BiGeS<sub>4</sub>Sb (space group I-4m2, #119); SCAN (remark: doubtful: it includes the strain energy of another functional's geometry); enthalpy of formation: -0.16 eV per atom
O<sub>8</sub>TiZr<sub>3</sub> (space group I-42m, #121); TPSS (remark: doubtful: it includes the strain energy of another functional's geometry); enthalpy of formation: -3.38 eV per atom
Dy<sub>2</sub>O<sub>11</sub>Sr<sub>2</sub>V<sub>4</sub> (space group Cmmm, #65); PBE+U; enthalpy of formation: -2.95 eV per atom
CoFe<sub>2</sub>Ni<sub>4</sub>Pt (space group Pmmm, #47); PBEsol; enthalpy of formation: -0.12 eV per atom
cubic O<sub>3</sub>SrTi; LDA; enthalpy of formation: -3.59 eV per atom [measured: formation enthalpy = -1672.4 kJ/mol (298 K)]
AgNiPdSn (space group Amm2); PET-OMat-S (machine-learned potential); enthalpy of formation: -0.18 eV per atom
Ti3Se4Te2 (space group P-3m1); PBE+D3(BJ); enthalpy of formation: -0.98 eV per atom
CoNi3Ge4 (space group R3); MACE-MPA-0 (machine-learned potential); enthalpy of formation: -0.20 eV per atom
O<sub>4</sub>SiTi (space group Fmmm, #69); PBEsol; enthalpy of formation: -2.94 eV per atom
C<sub>2</sub>PbSi<sub>2</sub>Sn (space group P3m1, #156); PET-MAD-S 1.6 (machine-learned potential); enthalpy of formation: 0.07 eV per atom
F<sub>3</sub>MgRb (space group Pm-3m, #221); LAK; enthalpy of formation: -3.66 eV per atom
Co<sub>7</sub>Mn (space group P4/mmm, #123); vdW-DF-C09 (remark: doubtful: it includes the strain energy of another functional's geometry); enthalpy of formation: 0.06 eV per atom
Cu<sub>2</sub>SSe (space group P-6m2, #187); PBEsol; enthalpy of formation: -0.09 eV per atom
NPTi<sub>2</sub> (space group R-3m, #166); RPBE; enthalpy of formation: -1.20 eV per atom
RuCoPtNi (space group Pmmm); rSCAN (remark: doubtful: it includes the strain energy of another functional's geometry); enthalpy of formation: 0.04 eV per atom
Cs<sub>4</sub>F<sub>12</sub>PtRh (space group P-3m1, #164); SevenNet-l3i5 (machine-learned potential); enthalpy of formation: -2.24 eV per atom
Ba2PbTi3O9 (space group P4/mmm); LDA (remark: doubtful: it includes the strain energy of another functional's geometry); enthalpy of formation: -3.24 eV per atom
I<sub>3</sub>Sc (space group P-31m, #162); PBE+D3(BJ); enthalpy of formation: -1.59 eV per atom [measured: I3Sc (R-3): formation enthalpy = -1.378 eV/atom (298 K)]
Al<sub>2</sub>F<sub>8</sub>KTl (space group Cmmm, #65); PET-MAD-S 1.6+D3(BJ) (machine-learned potential); enthalpy of formation: -3.49 eV per atom
OSeZr (space group I-4m2, #119); PBEsol; enthalpy of formation: -1.67 eV per atom
N<sub>3</sub>TaW<sub>2</sub> (space group R32, #155); PBEsol; enthalpy of formation: -0.64 eV per atom
3R-WS2 (space group R3m); rev-vdW-DF2; enthalpy of formation: -0.97 eV per atom [measured: WS2 (hexagonal, P63/mmc): formation enthalpy = -259.4 kJ/mol (298 K)]
CGeOPb (space group P3m1, #156); LAK (remark: doubtful: it includes the strain energy of another functional's geometry); enthalpy of formation: -0.13 eV per atom
Cd<sub>4</sub>MgSe<sub>5</sub> (space group I-4m2, #119); PET-MAD-S 1.6 (machine-learned potential); enthalpy of formation: -0.90 eV per atom
HfMg<sub>2</sub>O<sub>6</sub>Zr (space group P4/mmm, #123); SevenNet-l3i5 (machine-learned potential); enthalpy of formation: -2.52 eV per atom
AlN<sub>4</sub>Sc<sub>2</sub>Y (space group Cccm, #66); PET-OMAD-S (machine-learned potential); enthalpy of formation: -1.67 eV per atom
CdHfO<sub>3</sub> (space group Cm, #8); PBE; enthalpy of formation: -2.37 eV per atom
Al<sub>4</sub>CN<sub>3</sub>Ti<sub>8</sub> (space group P-3m1, #164); r²SCAN; enthalpy of formation: -1.18 eV per atom
SrCaZrMnO6 (space group Pmmm); PBEsol; enthalpy of formation: -2.82 eV per atom
NbWV2O8 (space group P2/m); revPBE (remark: doubtful: it includes the strain energy of another functional's geometry); enthalpy of formation: -2.25 eV per atom
Pb2BiTaO6 (space group P4/mmm); PBE; enthalpy of formation: -1.51 eV per atom
LiO<sub>2</sub>Sc (space group R-3m, #166); PBEsol; enthalpy of formation: -3.06 eV per atom